According to r2SCAN meta-GGA, an O atom (bonded to 2 Ga and 2 Zn at 1.88 to 2.12 Å) in a-InGaZnO (In:Ga:Zn = 2:3:1) (defect-free, quenched sample 1) (remark: such values missed their lab check; a learned potential made the glass) has a ¹⁷O QCC (C_Q) of -3.05 MHz and an asymmetry ηQ of the quadrupole coupling tensor of 0.40. According to r2SCAN meta-GGA, an O atom (bonded to 1 Ga and 3 Zn; 3.41 Å from the defect) at interstitial H (charge -1; as a hydroxyl; nearest metals Zn at 2.5 Å, Zn at 2.5 Å, Ga at 2.7 Å, In at 2.9 Å and Ga at 3.0 Å) in glassy InGaZnO4 (remark: such values missed their lab check; a learned potential made the glass; it may ionize in a larger cell; metals trap two of the electrons, and in HSE06 such forms are almost never as stable as charge +1) has a ¹⁷O QCC (C_Q) of -2.13 MHz and an asymmetry ηQ of the quadrupole coupling tensor of 0.83. At the LAK on r2SCAN geometries level, an O atom (bonded to 3 In; 2.77 Å from the defect) at an O vacancy holding one H (charge +1; as H on metal; the missing O was bonded to 2 In, 1 Ga and 1 Zn; nearest metals Ga at 1.9 Å, In at 2.4 Å, In at 2.5 Å, Zn at 2.6 Å and In at 3.4 Å) in amorphous In-Ga-Zn oxide (In:Ga:Zn = 3:1:1) (remark: such values missed their lab check; a learned potential made the glass) shows a ¹⁷O QCC (C_Q) of 4.47 MHz. At the LAK on r2SCAN geometries level, an O atom (neighbours Ga at 1.86 Å (which has 4 O), Ga at 1.90 Å (4 O), In at 2.10 Å (5 O); 2.21 Å from the defect) at an O vacancy holding one H (charge +1; as H on metal; the missing O was bonded to 3 Ga; nearest metals Ga at 1.9 Å, Ga at 2.1 Å, Ga at 2.3 Å, In at 3.0 Å and Ga at 3.4 Å) in amorphous In-Ga oxide (In:Ga = 1:5) (remark: such values missed their lab check; a learned potential made the glass) shows a ¹⁷O QCC (C_Q) of 5.31 MHz and an asymmetry ηQ of the quadrupole coupling tensor of 0.77. At the r2SCAN meta-GGA level, an O atom (bonded to 1 In and 3 Zn; 2.96 Å from the defect) (the higher in coupling of 2 such) at an O vacancy holding one H (charge +1; as H on metal; the missing O was bonded to 4 Zn; nearest metals Zn at 1.9 Å, Zn at 2.0 Å, Zn at 2.0 Å, Zn at 2.8 Å and Zn at 3.1 Å) in amorphous In-Zn oxide (In:Zn = 1:5) (remark: such values missed their lab check; a learned potential made the glass) shows a ¹⁷O QCC (C_Q) of 2.72 MHz and an asymmetry ηQ of the quadrupole coupling tensor of 0.42. At the r2SCAN meta-GGA level, an O atom (bonded to 2 In and 2 Ga; to 1 In and 2 Ga without the defect; 3.10 Å from the defect) at an O vacancy holding two H (charge +2; as one H on metal and a hydroxyl; the missing O was bonded to 1 In, 1 Ga and 2 Zn; nearest metals In at 1.8 Å, Zn at 2.0 Å, Zn at 2.2 Å, Ga at 2.4 Å and Zn at 3.6 Å) in a-InGaZnO (In:Ga:Zn = 2:1:1) (remark: such values missed their lab check; a learned potential made the glass) shows a ¹⁷O QCC (C_Q) of 2.82 MHz and an asymmetry ηQ of the quadrupole coupling tensor of 0.29. According to r2SCAN meta-GGA, an O atom (bonded to 4 In at 2.09 to 2.19 Å) in a-InZnO (In:Zn = 5:1) (defect-free, quenched sample 2) (remark: such values missed their lab check; a learned potential made the glass) has a ¹⁷O QCC (C_Q) of 1.65 MHz and an asymmetry ηQ of the quadrupole coupling tensor of 0.54. According to r2SCAN meta-GGA, an O atom (bonded to 4 In; 2.81 Å from the defect) at interstitial H (charge -1; as H on metal; nearest metals In at 1.8 Å, Ga at 2.0 Å, Ga at 2.6 Å, Zn at 2.8 Å and In at 3.4 Å) in a-InGaZnO (In:Ga:Zn = 5:1:3) (remark: such values missed their lab check; a learned potential made the glass; usually not the lowest form at this charge) has a ¹⁷O QCC (C_Q) of -2.45 MHz and an asymmetry ηQ of the quadrupole coupling tensor of 0.87. At the r2SCAN meta-GGA level, an O atom (bonded to 1 In and 2 Zn; to 2 In and 2 Zn without the defect; 3.20 Å from the defect) at an O vacancy (charge 0; the missing O was bonded to 1 In and 2 Zn; nearest metals In at 1.8 Å, Zn at 1.8 Å, Zn at 2.2 Å, Zn at 2.8 Å and In at 3.4 Å) in a-InGaZnO (In:Ga:Zn = 1:1:2) (remark: such values missed their lab check; a learned potential made the glass) shows a ¹⁷O QCC (C_Q) of -3.04 MHz and an asymmetry ηQ of the quadrupole coupling tensor of 0.64. According to LAK on r2SCAN geometries, an O atom (bonded to 3 In and 1 Zn; 3.14 Å from the defect) at interstitial H (charge +1; as a hydroxyl; nearest metals In at 2.4 Å, In at 2.7 Å, In at 2.8 Å, In at 2.9 Å and In at 3.3 Å) in a-InZnO (In:Zn = 2:1) (remark: such values missed their lab check; a learned potential made the glass) has a ¹⁷O QCC (C_Q) of -3.35 MHz. According to r2SCAN with semicore states, an O atom (bonded to 4 Zn at 1.88 to 2.06 Å) in a-GaZnO (Ga:Zn = 1:5) (defect-free, quenched sample 1) (remark: such values missed their lab check; a learned potential made the glass; the sign means little, as η is near 1) has a ¹⁷O QCC (C_Q) of 2.30 MHz. According to r2SCAN meta-GGA, an O atom (bonded to 2 Ga and 1 Zn at 1.84 to 1.93 Å) in a-InGaZnO (In:Ga:Zn = 1:3:2) (defect-free, quenched sample 7) (remark: such values missed their lab check; a learned potential made the glass) has a ¹⁷O QCC (C_Q) of 5.45 MHz and an asymmetry ηQ of the quadrupole coupling tensor of 0.51. According to LAK on r2SCAN geometries, an O atom (bonded to 4 Zn at 1.89 to 2.02 Å) in a-InZnO (In:Zn = 1:3) (defect-free, quenched sample 3) (remark: such values missed their lab check; a learned potential made the glass) has a ¹⁷O QCC (C_Q) of 1.85 MHz. According to LAK on r2SCAN geometries, an O atom (bonded to 1 Ga and 2 Zn; 2.73 Å from the defect) at interstitial H (charge +1; as a hydroxyl; nearest metals Zn at 2.3 Å, Zn at 2.4 Å, Zn at 2.4 Å, Zn at 2.6 Å and Zn at 2.7 Å) in a-InGaZnO (In:Ga:Zn = 1:1:4) (remark: such values missed their lab check; a learned potential made the glass; includes a lasting rearrangement of the glass) has a ¹⁷O QCC (C_Q) of 4.11 MHz. At the r2SCAN meta-GGA level, an O atom (neighbours Ga at 1.81 Å (which has 4 O), Zn at 1.95 Å (4 O), In at 2.28 Å (4 O); 3.19 Å from the defect) at an O vacancy (charge 0; the missing O was bonded to 1 In and 2 Ga; nearest metals Ga at 1.4 Å, In at 1.7 Å, Ga at 2.9 Å, Zn at 3.3 Å and Ga at 3.4 Å) in a-InGaZnO (In:Ga:Zn = 1:2:1) (remark: such values missed their lab check; a learned potential made the glass) shows a ¹⁷O QCC (C_Q) of 4.70 MHz and an asymmetry ηQ of the quadrupole coupling tensor of 0.40. At the LAK on r2SCAN geometries level, an O atom (bonded to 1 Ga and 3 Zn at 1.89 to 2.16 Å) in a-InGaZnO (In:Ga:Zn = 1:3:6) (defect-free, quenched sample 1) (remark: such values missed their lab check; a learned potential made the glass) shows a ¹⁷O QCC (C_Q) of -2.00 MHz. At the HSE06 on r2SCAN geometries level, an O atom (bonded to 4 In; 3.80 Å from the defect) at interstitial H (charge +1; as a hydroxyl; nearest metals Zn at 2.2 Å, In at 2.5 Å, In at 2.6 Å, In at 2.7 Å and In at 2.9 Å) in a-InGaZnO (In:Ga:Zn = 10:1:1) (remark: such values missed their lab check; a learned potential made the glass) shows a ¹⁷O QCC (C_Q) of 2.03 MHz. At the LAK on r2SCAN geometries level, an O atom (bonded to 1 In, 1 Ga and 1 Zn; 2.49 Å from the defect) at interstitial H (charge -1; as a hydroxyl; nearest metals Zn at 2.5 Å, Ga at 2.5 Å, In at 2.8 Å, Zn at 2.8 Å and In at 3.0 Å) in a-InGaZnO (In:Ga:Zn = 2:2:1) (remark: such values missed their lab check; a learned potential made the glass; metals trap two of the electrons, and in HSE06 such forms are almost never as stable as charge +1) shows a ¹⁷O QCC (C_Q) of 4.66 MHz. At the LAK on r2SCAN geometries level, an O atom (bonded to 4 In; 3.77 Å from the defect) at an O vacancy (charge +2; the missing O was bonded to 2 In and 1 Ga; nearest metals Ga at 1.8 Å, In at 2.5 Å, In at 2.6 Å, In at 2.9 Å and In at 3.4 Å) in a-InGaO (In:Ga = 2:1) (remark: such values missed their lab check; a learned potential made the glass; includes a lasting rearrangement of the glass) shows a ¹⁷O QCC (C_Q) of 2.90 MHz. At the r2SCAN with semicore states level, an O atom (bonded to 3 In and 1 Ga at 1.87 to 2.21 Å) in amorphous In-Ga oxide (In:Ga = 3:1) (defect-free, quenched sample 4) (remark: such values missed their lab check; a learned potential made the glass; the sign means little, as η is near 1) shows a ¹⁷O QCC (C_Q) of -2.68 MHz. According to LAK on r2SCAN geometries, an O atom (bonded to 1 In and 2 Ga at 1.85 to 2.08 Å) in a-InGaZnO (In:Ga:Zn = 4:2:3) (defect-free, quenched sample 1) (remark: such values missed their lab check; a learned potential made the glass) has a ¹⁷O QCC (C_Q) of 5.28 MHz. According to r2SCAN with semicore states, an O atom (bonded to 3 In and 1 Zn at 1.95 to 2.29 Å) in a-InGaZnO (In:Ga:Zn = 2:1:2) (defect-free, quenched sample 3) (remark: such values missed their lab check; a learned potential made the glass) has a ¹⁷O QCC (C_Q) of -2.33 MHz.